We ran PBEsol on Zr₂Pt₃Si₄ [Cmce, #64] and found that its volume per atom is 15.4 A^3/atom.
When BaPb₂Br₃I₃ [P6̄, #174] is calculated with r2SCAN, the volume per atom is 34.3 A^3/atom.
When Pt₃AgAuCu₂ [P1, #1] is calculated with PBEsol, the volume per atom is 14.5 A^3/atom.
We ran PBEsol on Nb₁₁W [Immm, #71] and found that its volume per atom is 17.3 A^3/atom.